Calculated properties

[DFT (r2SCAN)] Se-substituted InGaZnO4 (R3m, 11.1% of the Ga sublattice, 1.4×10²¹ cm⁻³), Ga/Zn layer-ordered crystal, periodic neutral dopants on C_s sites, pristine r2SCAN cell, no SOC (remark: not checked against measurements; another form is close in energy, and other methods may prefer it): spin magnetic moment per dopant atom = 1 μB, on-site magnetic moment of selenium = 0.42 μB, magnetization on the sites adjacent to Se = 0.28 μB
[TASK on r2SCAN geometries] InP (F-43m) with a substitutional lead concentration of 1.2×10²¹ cm⁻³ (6.25% of the indium sublattice), non-SOC calculation, ordered array of charge-neutral dopants, undoped r2SCAN+rVV10 cell parameters (remark: not checked against measurements; its carriers are neither clearly free nor bound): spin magnetic moment per dopant atom = 0.97 μB, on-site magnetic moment of lead = 0.16 μB, magnetization on the sites adjacent to Pb = 0.47 μB